We ran rev-vdW-DF2 on the reaction Co(EtCp)* → Co* + (EtCp)* on Si-terminated CoSi2(111) (remark: this method missed its lab check; no saddle was found on the path) and found that its E_a along the proposed path (from the adsorbed reactant) is 1.52 eV.
We ran RPBE//rev-vdW-DF2 on the reaction Mo(CH3C(CH2)(CH3)N)((CH3)3CN)* → Mo((CH3)3CN)* + CH3C(CH2)(CH3)N* on Si-terminated tetragonal MoSi2(112) (remark: a much lower path may exist; no saddle, and the path may rise further) and found that its E_a along the proposed path (from the adsorbed reactant) is 1.42 eV.
We ran optB88-vdW//rev-vdW-DF2 on the reaction O2* → 2 O* on Ru(0001) precovered with 2.0 tmm per nm² (1.02 nm² cell, tmm: trimethylenemethane) (remark: the same calculation in rev-vdW-DF2 missed its lab check on clean surfaces' barriers; an adsorbed state may be short-lived; it may split as it lands; no saddle, as the path falls straight to the products; the top lies below the separated reactants or products) and found that its E_a along the proposed path (from the adsorbed reactant) is -0.05 eV.
When CH3C(CH2)CH3 ligand transfer from adsorbed Ti(CH3C(CH2)CH3)(CH3)Cl2 to the Al-terminated γ-TiAl(110) surface to leave adsorbed Ti(CH3)Cl2 is calculated with r2SCAN+rVV10//rev-vdW-DF2 (remark: the same calculation in rev-vdW-DF2 missed its lab check; no saddle, as the path falls straight to the products; the slab's lower magnetic state isn't used), the E_a along the proposed path (from the adsorbed reactant) is 0.21 eV.
We ran optB88-vdW//rev-vdW-DF2 on the reaction Mo(CH3)Cp2Cl* → MoCp2Cl* + CH3* on Mo(110) (remark: the same calculation in rev-vdW-DF2 missed its lab check; the barrier may be far too high, as the path may not begin at the reactant's lowest pose; no saddle was found on the path) and found that its E_a along the proposed path (from the adsorbed reactant) is 0.38 eV.
We ran RPBE//rev-vdW-DF2 on the reaction Co(PF2)(PF3)2* → Co(PF3)2* + PF2* on Al/Co-terminated CoAl(110) (remark: the program warned about an electronic state; no saddle, as the path falls straight to the products) and found that its E_a along the proposed path (from the adsorbed reactant) is 0.22 eV.
When Br loss from SiBrI2* to give SiI2* and Br* on the Si-terminated (210) facet of TiSi (axis convention b < c < a) is calculated with optB88-vdW//rev-vdW-DF2 (remark: the same calculation in rev-vdW-DF2 missed its lab check; no saddle was found on the path), the E_a along the proposed path (from the adsorbed reactant) is 0.03 eV.
When W(CH3)2* dissociation to W(CH3)* + CH3* on Si-terminated WSi2(112) (tetragonal phase) is calculated with rev-vdW-DF2 (remark: this method missed its lab check; no saddle, as the path falls straight to the products; the top lies below the separated reactants or products), the E_a along the proposed path (from the adsorbed reactant) is -0.07 eV.
When cleavage of oxygen from surface-bound MoOCl, with MoCl and O both staying adsorbed, on Mo3Si(110) terminated by silicon is calculated with rev-vdW-DF2 (remark: this method missed its lab check; no saddle was found on the path), the E_a along the proposed path (from the adsorbed reactant) is 0.86 eV.
We ran rev-vdW-DF2 on the reaction SiH2N(CH3)2* → N(CH3)2* + SiH2* on Si-terminated C49-TiSi2(021) (axes a < c < b) (remark: this method missed its lab check; no saddle was found on the path) and found that its E_a along the proposed path (from the adsorbed reactant) is 0.27 eV.
We ran r2SCAN+rVV10//rev-vdW-DF2 on the reaction Al(acac)(CH3)2* → Al(acac)(CH3)* + CH3* on Al-terminated RuAl(100) (acac: acetylacetonate) (remark: the same calculation in rev-vdW-DF2 missed its lab check; no saddle, as the path falls straight to the products) and found that its E_a along the proposed path (from the adsorbed reactant) is 0.34 eV and its peak energy of the proposed reaction pathway with respect to the gaseous reactant is -2.31 eV.
When the reaction AlCpCl* → AlCl* + (Cp)* on Al-terminated θ-CuAl2(001) is calculated with rev-vdW-DF2 (remark: this method missed its lab check; no saddle was found on the path), the E_a along the proposed path (from the adsorbed reactant) is 0.20 eV.
We ran r2SCAN+rVV10//rev-vdW-DF2 on the reaction NiCl* → Ni* + Cl* on Al/Ni-terminated NiAl(110) precovered with 7.5 AlCl per nm² (periodic surface cell of 0.94 square nanometres) (remark: the same calculation in rev-vdW-DF2 missed its lab check on clean surfaces' barriers; the layer rearranges into a higher form than its reference, and a lower one may exist; the barrier may be far too high, as the top wasn't joined to the reactant; no saddle, as the path falls straight to the products) and found that its E_a along the proposed path (from the adsorbed reactant) is 0.63 eV.
When the reaction MoO(NH)Cl3* → MoO(HCl)NCl2* on Mo/N-terminated β-Mo2N(001) is calculated with r2SCAN+rVV10//rev-vdW-DF2 (remark: the same calculation in rev-vdW-DF2 missed its lab check; no saddle was found on the path; the top lies below the separated reactants or products), the E_a along the proposed path (from the adsorbed reactant) is 1.33 eV.
We ran r2SCAN+rVV10//rev-vdW-DF2 on the reaction Ti(NH)Br4* → Ti(HBr)NBr3* on N/Ti-terminated TiN(100) (remark: the same calculation in rev-vdW-DF2 missed its lab check; no saddle was found on the path) and found that its E_a along the proposed path (from the adsorbed reactant) is 1.50 eV.
When the reaction CH3CHCH2* → CH2CHCH2* + H* on Si-terminated PtSi(011) (axes b < a < c) is calculated with rev-vdW-DF2 (remark: this method missed its lab check; no saddle, as the path falls straight to the products), the E_a along the proposed path (from the adsorbed reactant) is 1.11 eV and the peak energy of the proposed reaction pathway with respect to the gaseous reactant is -0.62 eV.
When Al(CH3)Br(ads) → AlBr(ads) + CH3(ads) on W(110) is calculated with r2SCAN+rVV10//rev-vdW-DF2 (remark: the same calculation in rev-vdW-DF2 missed its lab check; a bond is so stretched that an adsorbate may be little more than its pieces; the barrier may be far too high, as the path may not begin at the reactant's lowest pose; no saddle, as the path falls straight to the products), the E_a along the proposed path (from the adsorbed reactant) is 0.44 eV.
We ran rev-vdW-DF2 on the reaction SiH2I* → SiH2* + I* on Ru/Si-terminated CsCl-type RuSi(110) (remark: this method missed its lab check; no saddle was found on the path) and found that its E_a along the proposed path (from the adsorbed reactant) is 0.05 eV.
We ran RPBE//rev-vdW-DF2 on the transformation of surface-bound Ta(NH)F into surface-bound Ta(HF)N on the nitrogen-terminated (10-11) face of epsilon-TaN (remark: no saddle, and the path may rise further; the top lies below the separated reactants or products) and found that its E_a along the proposed path (from the adsorbed reactant) is 2.93 eV.
We ran r2SCAN+rVV10//rev-vdW-DF2 on SiICH2CHCH2* dissociation to CH2CHCH2* + SiI* on NiSi2(111)-Si (remark: the same calculation in rev-vdW-DF2 missed its lab check; no saddle, as the path falls straight to the products) and found that its E_a along the proposed path (from the adsorbed reactant) is 0.76 eV.
When the decomposition of adsorbed Rh(acac)3 to adsorbed Rh(acac)2 and adsorbed acetylacetonate on the rhodium (111) surface precovered with 7.6 hydrogen atoms per square nanometer (1.57 nm² cell, acac: acetylacetonate) is calculated with rev-vdW-DF2 (remark: this method missed its lab check on clean surfaces' barriers; no saddle, and the path may rise further), the E_a along the proposed path (from the adsorbed reactant) is 1.26 eV.
We ran rev-vdW-DF2 on cleavage of hydrogen from surface-bound SiH2I2, with SiHI2 and H both staying adsorbed, on TaSi2(10-12) terminated by silicon (remark: this method missed its lab check; it probably has a faster way to split; no saddle was found on the path) and found that its E_a along the proposed path (from the adsorbed reactant) is 0.02 eV and its peak energy of the proposed reaction pathway with respect to the gaseous reactant is -1.14 eV.
We ran r2SCAN+rVV10//rev-vdW-DF2 on IrF6* → IrF5* + F* on Ir(111) precovered with 11.6 Al/nm² (periodic surface cell of 1.03 square nanometres) (remark: the same calculation in rev-vdW-DF2 missed its lab check on clean surfaces' barriers; the surface itself rearranges; an adsorbed state may be short-lived; it may split as it lands; the search may have missed a lower arrangement of the layer; no saddle was found on the path; further bonds break past the saddle) and found that its E_a along the proposed path (from the adsorbed reactant) is 0.00 eV.
We ran rev-vdW-DF2 on the reaction Al(CH3CH(CH2)CH3)2(CH2CHCH2)* → Al(CH3CH(CH2)CH3)(CH2CHCH2)* + CH3CH(CH2)CH3* on Al/Rh-terminated RhAl(110) (remark: this method missed its lab check; a bond is so stretched that an adsorbate may be little more than its pieces; no saddle was found on the path) and found that its E_a along the proposed path (from the adsorbed reactant) is 0.25 eV.